Crystal	Space group	Case	Method	Remark	Result
OH adsorbed on Rh(111) with a precoverage of 3.0 CH2CHCH2 nm⁻²	-	1.01 nm² surface supercell	rev-vdW-DF2	this method missed its lab check on clean surfaces	ΔEf [H2O(g)/H2(g) reference] 0.05 eV; weakening of adsorption relative to the clean surface (positive if weaker) 0.07 eV
SiH3 on Si-terminated C54 TiSi2(111) with preadsorbed N(CH3)2 (3.7 nm⁻²)	-	1.36 nm² surface supercell	rev-vdW-DF2	this method missed its lab check on clean surfaces	ΔEf [SiH4(g)/H2(g) reference] -0.15 eV; weakening of adsorption relative to the clean surface (positive if weaker) 0.25 eV
O vacancy binding two H atoms in amorphous In-Ga-Zn-O (In:Ga:Zn = 1:3:6)	-	mean over sites, EF = E_CBM, vs. ½O2 and ½H2	r2SCAN	a learned potential made the glass; not checked against measurements	charged-state formation energy (q = +2) 2.87 eV; charged-state formation energy (q = 0) 3.81 eV
CH3C(CH)NC/Ni(111) adsorption system	-	-	optB88-vdW//rev-vdW-DF2	the same calculation in rev-vdW-DF2 missed its lab check	ΔE_form with CH4, NH3 and H2 gases as the energy reference 4.73 eV
CH3N(CH2)CH3 on Ni-terminated δ-Ni2Si(100), axes b < a < c	-	-	r2SCAN+rVV10//rev-vdW-DF2	the same calculation in rev-vdW-DF2 missed its lab check	ΔE_form with CH4, NH3 and H2 gases as the energy reference 2.10 eV
NbC	Fm-3m	neutral Nb vacancy, rich limits set by the pure elements or spontaneous vacancies, ignoring other compounds	optB86b-vdW on r2SCAN geometries	not checked against measurements	E_f (Nb-rich) 3.50 eV; E_f (C-rich) 3.38 eV
nitrogen incorporated in place of oxygen in an amorphous Ga-Zn-O network (Ga-to-Zn ratio of 1 to 1)	-	where the host O had bonds of 1.91 Å to Ga and 1.98, 2.00 and 2.02 Å to Zn, Fermi level at the bottom of the conduction band, with respect to 1/2 N2 and 1/2 O2	DD-PBE0	a learned potential made the glass; not checked against measurements, and a related check on crystals missed; one site in one model	charged-state formation energy (q = +1) 6.16 eV; charged-state formation energy (q = -1) 3.35 eV
SiFI on Ni/Si-terminated NiSi(111)	-	-	RPBE//rev-vdW-DF2	the same calculation in rev-vdW-DF2 missed its lab check; the surface itself rearranges; an adsorbate has partly split	formation energy (gas-phase reference states: HF, SiH4, HI, H2) -2.11 eV